Calculated properties

Task: estimate the r²SCAN result for monoclinic Ga2O3 (β phase, C2/m) with a substitutional Pb density of 6.3×10²⁰/cm³ (1.67% of the Ga lattice sites) (charge-neutral periodic doping, site bonded to 6 oxygen atoms, cell fixed to the undoped r2SCAN lattice, dopant site symmetry m, no spin-orbit interaction) (remark: not checked against measurements; another form is close in energy, and other methods may prefer it).
Answer: theoretical mean energy of the minority-spin Pb s level in the gap (above the valence band edge) 2.74 eV, theoretical bottom of the minority-spin Pb s level in the gap (above the valence band edge) 2.50 eV, theoretical top of the minority-spin Pb s level in the gap (above the valence band edge) 2.79 eV, filling of the minority-spin Pb s level in the gap 0.0 % and share on Pb of the minority-spin Pb s level in the gap 35 %

Task: estimate the TASK on r2SCAN geometries result for Pb-substituted R3m InGaZnO4 (Ga-site fraction 6.25%, dopant density 7.7×10²⁰ cm⁻³) (crystal with separate Ga and Zn layers, neutral dopants in a periodic supercell, undoped r2SCAN lattice parameters, without SOC) (remark: not checked against measurements).
Answer: theoretical mean energy of the minority-spin Pb s level in the gap (above the valence band edge) 2.20 eV, theoretical bottom of the minority-spin Pb s level in the gap (above the valence band edge) 1.95 eV, theoretical top of the minority-spin Pb s level in the gap (above the valence band edge) 2.25 eV, filling of the minority-spin Pb s level in the gap 0.0 % and share on Pb of the minority-spin Pb s level in the gap 34 %